Calculated properties

InP (F-43m), Ni on In's site at the In core of the 90° Shockley partial, Burgers vector 1/6⟨112⟩, line along ⟨110⟩, glide plane (111), core structure: glide set, with the double-period reconstruction, one defect per 16.7 Å of line; r²SCAN (remark: not checked against measurements; includes the potential of a charged line, which depends on the cell); charge transition level ε(+2/0) at the dislocation core, relative to the bulk VBM: 0.63 eV
GaAs (F-43m), Fe on Ga's site at the As core of the perfect 60° dislocation, Burgers vector 1/2⟨110⟩, line along ⟨110⟩, glide plane (111), core structure: glide set, with a 5/7 ring and a single period, one defect per 16.0 Å of line; HSE06 on r2SCAN geometries (remark: not checked against measurements; includes the potential of a charged line, which depends on the cell); charge transition level ε(+1/-1) at the dislocation core, relative to the bulk VBM: 0.62 eV
cubic Si (Fd-3m), Nb_Si at the 90° Shockley partial, Burgers vector 1/6⟨112⟩, line along ⟨110⟩, glide plane (111), core structure: glide set, with the double-period reconstruction, one defect per 15.4 Å of line; r²SCAN (remark: not checked against measurements); charge transition level ε(0/-1) at the dislocation core, relative to the bulk VBM: 0.51 eV; +1/0 charge-state transition energy in the bulk crystal, away from the dislocation, referenced to the bulk valence band edge: 0.21 eV; 0/-1 charge-state transition energy in the bulk crystal, away from the dislocation, referenced to the bulk valence band edge: 0.39 eV
cubic SiC (F-43m), interstitial hydrogen at the 30° Shockley partial with an silicon core, Burgers vector 1/6⟨112⟩, line along ⟨110⟩, glide plane (111), core structure: glide set, with its core atoms paired along the line, one defect per 12.3 Å of line; r²SCAN (remark: not checked against measurements); +1/-1 charge-state transition energy in the bulk crystal, away from the dislocation, referenced to the bulk valence band edge: 1.30 eV